Computed values

crystal	space group	case	functional	remark	result	experiment
AuMgSb	F-43m	-	PET-OMat-S (machine-learned potential)	-	cell volume per atom 23.2 A^3/atom	-
dinickel boride	I4/mcm	-1.2% uniaxial strain along [001]	HSE	-	lowest optical-branch frequency at the BZ center (negative for an imaginary mode) 144.1 cm-1	-
Si2Ge3C	Imm2	-	revTPSS	doubtful: it includes the strain energy of another functional's geometry	energy relative to the composition-weighted average of Si5C and Ge5C in their Imm2 forms 87.38 meV/atom	-
ZrCo2In	Immm	-	PET-OMat-S (machine-learned potential)	-	cell volume per atom 15.5 A^3/atom	-
ordered Ti0.5Zr0.5SnP	P4mm	-	r²SCAN	without LO-TO splitting	ω_max(Γ) 300 cm-1	-
Ca2SrF6	P-31m	-0.8% biaxial strain in the (0001) plane	HSE	-	cell volume per atom 17.0 A^3/atom	-
Sr4P2BrI	R-3m	-	GGA-PBEsol	-	enthalpy of formation -1.59 eV/atom	-
carbon	R-3m	+3.6% uniaxial strain along [0001]	vdW-DF-C09	doubtful: the k-mesh, or the interpolation on it, may be too coarse; without LO-TO splitting	ω_max(Γ) 1608 cm-1	unstrained C (diamond, Fd-3m): highest zone-centre phonon 1332 cm⁻¹ (single crystal, T2g, Raman)
tantalum pentoxide	Cmmm	+0.8% biaxial strain in the (010) plane	SevenNet-l3i5 (machine-learned potential)	-	elastic strain energy 2.676 meV/atom; average in-plane stress (tensile positive) 3.740 GPa	-
Zn4AuCuLa2Ge2	Amm2	-	AM05	-	electronic density of states near the Fermi level (within about 0.4 eV) 0.402 states/eV per atom	-
ordered Cs1.5K0.5PtH2	P-4m2	-	PET-OMAD-S (machine-learned potential)	-	modulus of rigidity (Hill average) 3.29 GPa; VRH Young's modulus 9.16 GPa; elastic tensor component C11 32.00 GPa; elastic tensor component C12 11.53 GPa; elastic tensor component C13 6.69 GPa; elastic tensor component C33 19.28 GPa	-
ZnFe2Ti3	P4/mmm	-	r2SCAN+rVV10	-	cell volume per atom 13.4 A^3/atom	-